Formula	Functional	Remark	Result
ZnGeAs2(100)/ZnSiAs2(100) heterostructure, lattice match 3	r2SCAN+rVV10 with HSE06 band edges	not checked against measurements	barrier height for holes going from the film to the substrate 0.26 eV; barrier height for electrons going from the substrate to the film -0.41 eV
CdTe(100)/AgInTe2(001) heterostructure, lattice match 2	r2SCAN+rVV10	not checked against measurements	barrier height for holes going from the film to the substrate -0.42 eV; barrier height for electrons going from the substrate to the film 0.12 eV
Fe2O3(01-12)/GdScO3(110) heterostructure	r2SCAN+rVV10 with HSE06 band edges	4f levels left out	barrier height for holes going from the film to the substrate 0.06 eV; barrier height for electrons going from the substrate to the film -2.78 eV
MgSb2O6(100)/KAs(001) heterostructure	r2SCAN+rVV10 with HSE06 band edges	-	barrier height for holes going from the film to the substrate -3.07 eV; barrier height for electrons going from the substrate to the film -1.14 eV
CuCl(100)/BaSe3(001) heterostructure	r2SCAN+rVV10 with HSE06 band edges	-	barrier height for holes going from the film to the substrate 0.35 eV; barrier height for electrons going from the substrate to the film 0.86 eV
Bi2Ti4O11(100)/Ge2Sb2Te5(0001) heterostructure	r2SCAN+rVV10 with HSE06 band edges	-	barrier height for holes going from the film to the substrate -2.24 eV; barrier height for electrons going from the substrate to the film 0.99 eV
Fm-3m GeTe(100) on I4/mcm Ba3TiS5(001)	r2SCAN+rVV10 with HSE06 band edges	-	barrier height for holes going from the film to the substrate 1.06 eV; barrier height for electrons going from the substrate to the film -0.87 eV
HgCdTe2(100) [zincblende (110)]/AgI(110) heterostructure, lattice match 2	r2SCAN+rVV10 with HSE06 band edges	not checked against measurements	barrier height for holes going from the film to the substrate 0.61 eV; barrier height for electrons going from the substrate to the film -1.23 eV
P42/nmc HfO2(100) on P-31m CaSb2O6(10-12)	r2SCAN+rVV10 with HSE06 band edges	-	barrier height for holes going from the film to the substrate 0.63 eV; barrier height for electrons going from the substrate to the film 2.13 eV
I4122 CdAs2(100) on F-43m GaN(110)	r2SCAN+rVV10 with HSE06 band edges	-	barrier height for holes going from the film to the substrate 1.81 eV; barrier height for electrons going from the substrate to the film -0.28 eV
InP(100)/GaAs(100) heterostructure, lattice match 2	HSE06	-	barrier height for holes going from the film to the substrate -0.40 eV
I-42d CuInTe2(110) on F-43m GaSb(110)	r2SCAN+rVV10 with HSE06 band edges	-	barrier height for holes going from the film to the substrate -0.39 eV